Calculated properties

Crystal & Case & Theory & Heat of solution of niobium on the tungsten sublattice [eV] & Enthalpy of solution of Nb substituting for W at the solubility limit [eV] & Misfit volume of substitutional niobium on the tungsten sublattice [Å3] & Binding energy E_bind of the Nb–vacancy pair (Nb on the W sublattice) [eV] \\
\hline
bcc W & dilute limit of Nb doping & r2SCAN & -0.34 & -0.04 & 1.7 & 0.00 \\